With MACE-MPA-0 (machine-learned potential), we obtain for orthorhombic Na₂Ge₂Se₅ in Cmcm, No. 63 (-1.6% uniaxial deformation along [010]) an energy relative to the unstrained cell of 0.272 meV/atom and a uniaxial stress, positive in tension of -0.196 GPa.